fluorinated α-Al2O3(0001), with 15.3 F per nm², ligand transfer F* + SiHCl(CH3)2 → Cl* + SiHF(CH3)2, which hands Cl to a top Al atom (originally bonded to 3 O and 3 F), 1.37 nm² cell by r2SCAN+rVV10 (remark: this method missed its lab check on barriers; a surface atom is also pulled from its site) → intrinsic activation energy (relative to the adsorbed reactant) 2.83 eV, energy of the TS referenced to the separated reactants 2.55 eV, transition-state energy relative to the adsorbed products 0.97 eV, overall barrier including desorption (largest rise from any state to a later one) 2.83 eV
OH* on Si-terminated t-WSi<sub>2</sub>(112) by optB88-vdW//rev-vdW-DF2 (remark: the same calculation in rev-vdW-DF2 missed its lab check) → formation energy w.r.t. H<sub>2</sub>O(g) + H<sub>2</sub>(g) -1.45 eV
Rh(111) substrate with a pseudomorphic Nb coating by rev-vdW-DF2 (remark: the same calculation in r2SCAN+rVV10 missed its lab check on wetting) → energy per atom to add ML 1, referenced to strain-free bulk metal (negative if wetting) 0.07 eV, formation energy per atom of monolayer 2 relative to the unstrained bulk metal 0.23 eV, formation energy per atom of monolayer 3 relative to the unstrained bulk metal 0.44 eV, surface energy change Δγ at 1 ML, with the film metal referenced to its bulk 0.18 J/m^2, energy of the substrate-capped first monolayer relative to the uncapped overlayer, per film atom -0.83 eV
amorphous indium gallium zinc oxide with an atomic ratio of In:Ga:Zn = 3:1:2, O atom (bonded to 4 In at 2.08 to 2.28 Å), quenched sample no. 5, free of defects by LAK on r2SCAN geometries (remark: such values missed their lab check; a learned potential made the glass) → C_Q(¹⁷O) 2.66 MHz
beta-Ga<sub>2</sub>O<sub>3</sub> (C2/m, no. 12), Ga-site Ge next to the Ga vacancy, charge 0, spin 1, on the Ga site with 4 O at a mean 1.84 Å and the Ga site with 4 O at a mean 1.84 Å, about C2h symmetry, nucleus: Ga with 6 O at 1.92 to 2.11 Å, 3.47 Å from the atom with the most spin, mean of 2 alike by DD-PBE0 on HSE06 geometries (remark: the isotropic part lacks core polarization) → A<sub>iso</sub>(⁶⁹Ga) -0.94 MHz, ⁶⁹Ga anisotropic hyperfine parameter b (A∥ = a + 2b) 0.21 MHz
shorted FeCAP made of (001)-oriented Pca21 Hf<sub>0.5</sub>Zr<sub>0.5</sub>O<sub>2</sub> and Ta(110) electrodes, 8 cation planes thick, ordered alloy, bcc Ta strained to fit the film, abrupt single-domain model, polarization counted from cubic fluorite, at the interface that the polarization points toward by r2SCAN+rVV10 (remark: not checked against measurements) → Hf(film)–Ta(electrode) contacts per unit interface area 18.9 per nm², minimum Hf(film)–Ta(electrode) interatomic distance d<sub>min</sub> 2.96 Å, avg. contact length, film Hf to electrode Ta 3.51 Å
the reaction SiCl2OC(CH3)(CHC(CH3)(O))* → acac* + SiCl2* on Si-terminated NiSi2(111), acac: acetylacetonate by harmonic transition-state theory on RPBE//rev-vdW-DF2 → lg(k<sub>fwd</sub>/s⁻¹) at 200 °C 0.9, lg(k<sub>fwd</sub>/s⁻¹) at 300 °C 3.3, lg(k<sub>fwd</sub>/s⁻¹) at 400 °C 5.0, log10 of the reverse reaction rate per site in s⁻¹ at unit coverages and 300 °C 5.6
Si(100)-(2×1):H,OH with one of each on every dimer and all OH along the same edge of the row, surface Si atom (bonded to 2 Si, and to N and F of the adsorbate; 2.9 Å below the adsorbate-free surface's top heavy atom) beside reacted NF3 (split into N (on Si) and 3 × F (on Si)), adsorbed at a surface density of 0.85 × 10¹⁴ per cm² by HSE06 ΔSCF on r2SCAN+rVV10 geometries (remark: other products may be lower) → Si 2p3/2 binding energy (referenced to the vacuum level of the adsorbate-free surface, calibrated to one measured line) 105.93 eV, Si 2p3/2 BE shift from the substrate signal 2.25 eV